the Mg3SeS2(001) surface in #71 (terminated by a half-occupied layer of MgSe, with S beneath, from the bulk band edges) was studied in HSE06, where its ionization potential equals 5.9 eV.

the NiSnTeO6(0001) surface in #163 (terminated by 3 O, with NiTe beneath, from the bulk band edges) was studied in HSE06, where its ionization potential equals 10.0 eV.